α-quartz silicon dioxide (P3₂21), complex formed by a substitutional F impurity at the O site and a substitutional Ge impurity at the Si site, lowest-energy structure taken separately for each charge by r2SCAN meta-GGA (remark: the supercell may bias an open shell's anisotropy; not checked against measurements) → slope of the formation energy with tensile biaxial strain in the (001) plane (charge 0) -74 meV/%, slope of the formation energy with tensile strain under uniaxial stress along [100] (charge 0, minimum over orientations) -46 meV/%, slope of the formation energy with tensile strain under uniaxial stress along [100] (charge 0, maximum over orientations) -16 meV/%
monoclinic zirconium oxide, complex formed by a substitutional N impurity at the O site and a substitutional N impurity at the O site, lowest-energy structure taken separately for each charge by r2SCAN meta-GGA (remark: the spin is unsure; the supercell may bias an open shell's anisotropy; not checked against measurements) → slope of the formation energy with tensile biaxial strain in the (001) plane (charge +2, Fermi level at the valence band top) -37 meV/%, slope of the formation energy with tensile strain under uniaxial stress along [100] (charge +2, Fermi level at the valence band top) 7 meV/%
monoclinic hafnium dioxide, complex formed by a substitutional F impurity at the O site and a substitutional Sc impurity at the Hf site, lowest-energy structure taken separately for each charge by HSE06 hybrid DFT (remark: the supercell may bias an open shell's anisotropy; not checked against measurements) → slope of the formation energy with tensile biaxial strain in the (001) plane (charge -1, Fermi level at the valence band top) -47 meV/%, slope of the formation energy with tensile strain under uniaxial stress along [100] (charge -1, Fermi level at the valence band top) -70 meV/%
α-Al2O3 (R-3c), Mg on Al's site next to Y on Al's site, in its lowest form at each charge by HSE06 hybrid DFT (remark: the supercell may bias an open shell's anisotropy; not checked against measurements) → slope of the formation energy with tensile biaxial strain in the (001) plane (charge 0) -508 meV/%, slope of the formation energy with tensile strain under uniaxial stress along [100] (charge 0, minimum over orientations) -216 meV/%, slope of the formation energy with tensile strain under uniaxial stress along [100] (charge 0, maximum over orientations) -150 meV/%
rutile stannic oxide, complex formed by a substitutional N impurity at the O site and a substitutional Zn impurity at the Sn site, lowest-energy structure taken separately for each charge by DD-r2SCAN (remark: the supercell may bias an open shell's anisotropy; not checked against measurements) → slope of the formation energy with tensile biaxial strain in the (001) plane (charge +2, Fermi level at the valence band top) -104 meV/%, slope of the formation energy with tensile strain under uniaxial stress along [100] (charge +2, Fermi level at the valence band top, minimum over orientations) -32 meV/%, slope of the formation energy with tensile strain under uniaxial stress along [100] (charge +2, Fermi level at the valence band top, maximum over orientations) -9 meV/%